Simulation summary

* P42/nmc tetragonal ZrO<sub>2</sub>, Ba on 6.25% of cation sites, compensating O vacancies on 3.12% of O sites, in-plane lattice fixed to the polar phase's (111) plane at +2% biaxial strain, most stable orientation of this phase, one Zr<sub>30</sub>Ba<sub>2</sub>O<sub>62</sub> special quasirandom structure: LDA (remark: not checked against measurements; the tetragonal cell is distorted, and is tetragonal only on average) average high-frequency dielectric constant ε<sub>∞</sub> 5.45
* monoclinic (P21/c) HfO2 with Sc on 12.5% of the cation sites and compensating vacancies on 3.12% of the O sites, stress-free, one quasi-random Hf28Sc4O62 cell: LDA (remark: not checked against measurements) average high-frequency dielectric constant ε<sub>∞</sub> 4.90
* tetragonal (P42/nmc) HfO2 with In on 6.25% of the cation sites and compensating vacancies on 1.56% of the O sites, clamped to the polar phase's (111) plane at 0% biaxial strain, in its own lowest orientation, one quasi-random Hf30In2O63 cell: r²SCAN (remark: not checked against measurements; the tetragonal cell is distorted, and is tetragonal only on average) average high-frequency dielectric constant ε<sub>∞</sub> 4.67
* tetragonal (P42/nmc) Hf<sub>0.5</sub>Zr<sub>0.5</sub>O<sub>2</sub> co-doped with Al on 12.5% and Si on 6.25% of the cation sites, with compensating vacancies on 3.12% of the O sites, relaxed lattice parameters and positions (zero stress), one Hf<sub>13</sub>Zr<sub>13</sub>Al<sub>4</sub>Si<sub>2</sub>O<sub>62</sub> SQS, no configurational averaging: r²SCAN (remark: not checked against measurements; the tetragonal cell is distorted, and is tetragonal only on average) average high-frequency dielectric constant ε<sub>∞</sub> 4.47
* tetragonal (P42/nmc) Hf0.5Zr0.5O2 with La on 3.12% of the cation sites, Y on 3.12% of the cation sites and compensating vacancies on 1.56% of the O sites, stress-free, one quasi-random Hf15Zr15LaYO63 cell: r²SCAN (remark: not checked against measurements; the tetragonal cell is distorted, and is tetragonal only on average; the cell is held, and may deform if free) average high-frequency dielectric constant ε<sub>∞</sub> 4.82
* polar orthorhombic HfO<sub>2</sub> (space group Pca2_1) with 3.12% of the cations replaced by Nb and 1.56% of the anions replaced by N, relaxed lattice parameters and positions (zero stress), one Hf<sub>31</sub>NbO<sub>63</sub>N SQS, no configurational averaging: GGA-PBEsol (remark: not checked against measurements) average high-frequency dielectric constant ε<sub>∞</sub> 5.26
* strontium-doped monoclinic ZrO<sub>2</sub> (P21/c) with a dopant cation fraction of 6.25%, compensating oxygen vacancies at a site fraction of 3.12% and the dopants filling neighboring cation planes one by one along the polar phase's c direction, Zr<sub>30</sub>Sr<sub>2</sub>O<sub>62</sub> supercell, cell shape and volume relaxed to zero stress: r²SCAN (remark: not checked against measurements) average high-frequency dielectric constant ε<sub>∞</sub> 4.73
* tetragonal HfO<sub>2</sub> in P42/nmc with Ta at 12.5% of the cation sites and cation vacancies at 3.12% of the cation sites for charge neutrality, relaxed lattice parameters and positions (zero stress), one Hf<sub>27</sub>Ta<sub>4</sub>O<sub>64</sub> SQS, no configurational averaging: HSE (remark: not checked against measurements; the tetragonal cell is distorted, and is tetragonal only on average) average high-frequency dielectric constant ε<sub>∞</sub> 4.48
* tetragonal (P42/nmc) ZrO2 with Bi on 12.5% of the cation sites and compensating vacancies on 3.12% of the O sites, stress-free, one quasi-random Zr28Bi4O62 cell: GGA-PBEsol (remark: not checked against measurements; the tetragonal cell is distorted, and is tetragonal only on average) average high-frequency dielectric constant ε<sub>∞</sub> 5.79
* Ce-doped Pca21 ZrO<sub>2</sub>, 12.5% of cation sites, with (010)-layered dopants occupying adjacent cation planes in sequence, Zr<sub>28</sub>Ce<sub>4</sub>O<sub>64</sub> supercell, cell shape and volume relaxed to zero stress: GGA-PBEsol (remark: not checked against measurements) average high-frequency dielectric constant ε<sub>∞</sub> 5.82
* tetragonal (P42/nmc) ZrO<sub>2</sub> co-doped with La on 3.12% and Ga on 3.12% of the cation sites, with compensating vacancies on 1.56% of the O sites, relaxed lattice parameters and positions (zero stress), one Zr<sub>30</sub>LaGaO<sub>63</sub> SQS, no configurational averaging: HSE (remark: not checked against measurements; the tetragonal cell is distorted, and is tetragonal only on average) average high-frequency dielectric constant ε<sub>∞</sub> 4.65
* Cd-doped monoclinic HfO<sub>2</sub> (P21/c) with Cd on 3.12% of cation sites and charge-compensating vacancies on 1.56% of O sites, relaxed lattice parameters and positions (zero stress), one Hf<sub>31</sub>CdO<sub>63</sub> SQS, no configurational averaging: GGA-PBEsol (remark: not checked against measurements) average high-frequency dielectric constant ε<sub>∞</sub> 4.92
* Pb-doped monoclinic ZrO<sub>2</sub> (P21/c) with Pb on 6.25% of cation sites and charge-compensating vacancies on 3.12% of O sites, relaxed lattice parameters and positions (zero stress), one Zr<sub>30</sub>Pb<sub>2</sub>O<sub>62</sub> SQS, no configurational averaging: r²SCAN (remark: not checked against measurements) average high-frequency dielectric constant ε<sub>∞</sub> 4.98
* polar orthorhombic (Pca21) Hf0.5Zr0.5O2 with Gd on 12.5% of the cation sites, Ti on 6.25% of the cation sites and compensating vacancies on 3.12% of the O sites, stress-free, one quasi-random Hf13Zr13Gd4Ti2O62 cell: HSE (remark: not checked against measurements; the polar phase is strongly distorted) average high-frequency dielectric constant ε<sub>∞</sub> 4.51
* polar orthorhombic (Pca21) ZrO2 with Sr on 6.25% of the cation sites and Mo on 6.25% of the cation sites, stress-free, one quasi-random Zr28Sr2Mo2O64 cell: r²SCAN (remark: not checked against measurements; the polar phase is strongly distorted) average high-frequency dielectric constant ε<sub>∞</sub> 5.09
* polar orthorhombic (Pca21) ZrO2 with Al on 6.25% of the cation sites and compensating vacancies on 1.56% of the O sites, stress-free, one quasi-random Zr30Al2O63 cell: r²SCAN (remark: not checked against measurements) average high-frequency dielectric constant ε<sub>∞</sub> 4.91
* beryllium-doped Hf<sub>0.5</sub>Zr<sub>0.5</sub>O<sub>2</sub> in the polar Pca2_1 phase, Be on 6.25% of cation sites with compensating V_O on 3.12% of O sites, relaxed lattice parameters and positions (zero stress), one Hf<sub>15</sub>Zr<sub>15</sub>Be<sub>2</sub>O<sub>62</sub> SQS, no configurational averaging: r²SCAN (remark: not checked against measurements) average high-frequency dielectric constant ε<sub>∞</sub> 4.69
* tetragonal (P42/nmc) ZrO<sub>2</sub> co-doped with Y on 3.12% and Ga on 3.12% of the cation sites, with compensating vacancies on 1.56% of the O sites, relaxed lattice parameters and positions (zero stress), one Zr<sub>30</sub>YGaO<sub>63</sub> SQS, no configurational averaging: GGA-PBEsol (remark: not checked against measurements) average high-frequency dielectric constant ε<sub>∞</sub> 5.49
* iron-doped ZrO<sub>2</sub> in the polar Pca2_1 phase, Fe on 18.8% of cation sites with compensating V_O on 4.69% of O sites, relaxed lattice parameters and positions (zero stress), one Zr<sub>26</sub>Fe<sub>6</sub>O<sub>61</sub> SQS, no configurational averaging: GGA-PBEsol (remark: not checked against measurements; the gap is narrow, which makes responses unsure) average high-frequency dielectric constant ε<sub>∞</sub> 5.96
* Dy-doped monoclinic HfO<sub>2</sub> (P21/c) with Dy on 6.25% of cation sites and charge-compensating vacancies on 1.56% of O sites, relaxed lattice parameters and positions (zero stress), one Hf<sub>30</sub>Dy<sub>2</sub>O<sub>63</sub> SQS, no configurational averaging: LDA (remark: not checked against measurements) average high-frequency dielectric constant ε<sub>∞</sub> 4.90
* Ge:Hf<sub>0.5</sub>Zr<sub>0.5</sub>O<sub>2</sub>, tetragonal P42/nmc, 6.25% cation-site substitution with 1.56% O-site vacancies that are not charge-compensated, relaxed lattice parameters and positions (zero stress), one Hf<sub>15</sub>Zr<sub>15</sub>Ge<sub>2</sub>O<sub>63</sub> SQS, no configurational averaging: r2SCAN+rVV10 (remark: not checked against measurements; the tetragonal cell is distorted, and is tetragonal only on average) average high-frequency dielectric constant ε<sub>∞</sub> 4.93
* tetragonal (P42/nmc) HfO2 with Gd on 12.5% of the cation sites and compensating vacancies on 3.12% of the O sites, clamped to the polar phase's (111) plane at +2% biaxial strain, in its own lowest orientation, one quasi-random Hf28Gd4O62 cell: GGA-PBEsol (remark: not checked against measurements; the tetragonal cell is distorted, and is tetragonal only on average) average high-frequency dielectric constant ε<sub>∞</sub> 5.02
* monoclinic (P21/c) Hf0.5Zr0.5O2 with In on 6.25% of the cation sites and Ta on 6.25% of the cation sites, stress-free, one quasi-random Hf14Zr14In2Ta2O64 cell: r²SCAN (remark: not checked against measurements) average high-frequency dielectric constant ε<sub>∞</sub> 4.73
* tetragonal (P42/nmc) Hf0.5Zr0.5O2 with La on 3.12% of the cation sites and F on 1.56% of the anion sites, stress-free, one quasi-random Zr16Hf15LaO63F cell: HSE (remark: not checked against measurements; the tetragonal cell is distorted, and is tetragonal only on average) average high-frequency dielectric constant ε<sub>∞</sub> 4.50
* P42/nmc tetragonal Hf<sub>0.5</sub>Zr<sub>0.5</sub>O<sub>2</sub>, Pb on 9.38% of cation sites, compensating O vacancies on 4.69% of O sites, relaxed lattice parameters and positions (zero stress), one Zr<sub>15</sub>Hf<sub>14</sub>Pb<sub>3</sub>O<sub>61</sub> SQS, no configurational averaging: LDA (remark: not checked against measurements; the tetragonal cell is distorted, and is tetragonal only on average) average high-frequency dielectric constant ε<sub>∞</sub> 5.49
* Ge:ZrO<sub>2</sub>, tetragonal P42/nmc, 6.25% cation-site substitution with 1.56% O-site vacancies that are not charge-compensated, relaxed lattice parameters and positions (zero stress), one Zr<sub>30</sub>Ge<sub>2</sub>O<sub>63</sub> SQS, no configurational averaging: HSE (remark: not checked against measurements) average high-frequency dielectric constant ε<sub>∞</sub> 4.74
* tetragonal (P42/nmc) HfO2 with N on 1.56% of the anion sites and F on 1.56% of the anion sites, Hf<sub>32</sub>O<sub>62</sub>NF supercell, cell shape and volume relaxed to zero stress: GGA-PBEsol (remark: not checked against measurements; the tetragonal cell is distorted, and is tetragonal only on average; the atoms moved further after the cell was relaxed, which leaves some stress) average high-frequency dielectric constant ε<sub>∞</sub> 5.14
* P42/nmc tetragonal HfO<sub>2</sub>, Ca on 6.25% of cation sites, compensating O vacancies on 3.12% of O sites, in-plane lattice fixed to the polar phase's (001) plane at -2% biaxial strain, most stable orientation of this phase, one Hf<sub>30</sub>Ca<sub>2</sub>O<sub>62</sub> special quasirandom structure: GGA-PBEsol (remark: not checked against measurements; the tetragonal cell is distorted, and is tetragonal only on average) average high-frequency dielectric constant ε<sub>∞</sub> 5.03
* tetragonal (P42/nmc) ZrO2 with Si on 12.5% of the cation sites, stress-free, one quasi-random Zr28Si4O64 cell: r²SCAN (remark: not checked against measurements; the tetragonal cell is distorted, and is tetragonal only on average) average high-frequency dielectric constant ε<sub>∞</sub> 4.80
* HfO<sub>2</sub>:N in the monoclinic P21/c phase, N on 9.38% of the anion sublattice, compensating V_O on 4.69% of sites, Hf<sub>32</sub>O<sub>55</sub>N<sub>6</sub> supercell, cell shape and volume relaxed to zero stress: r²SCAN (remark: not checked against measurements) average high-frequency dielectric constant ε<sub>∞</sub> 4.78
* P42/nmc tetragonal HfO<sub>2</sub>, Nd on 6.25% of cation sites, compensating O vacancies on 1.56% of O sites, in-plane lattice fixed to the polar phase's (111) plane at +2% biaxial strain, most stable orientation of this phase, one Hf<sub>30</sub>Nd<sub>2</sub>O<sub>63</sub> special quasirandom structure: r²SCAN (remark: not checked against measurements; the tetragonal cell is distorted, and is tetragonal only on average) average high-frequency dielectric constant ε<sub>∞</sub> 4.64
* tetragonal P42/nmc Hf<sub>0.5</sub>Zr<sub>0.5</sub>O<sub>2</sub> with Y and P substituting 9.38% and 9.38% of the cations, respectively, relaxed lattice parameters and positions (zero stress), one Hf<sub>13</sub>Zr<sub>13</sub>Y<sub>3</sub>P<sub>3</sub>O<sub>64</sub> SQS, no configurational averaging: r²SCAN (remark: not checked against measurements; the tetragonal cell is distorted, and is tetragonal only on average) average high-frequency dielectric constant ε<sub>∞</sub> 4.58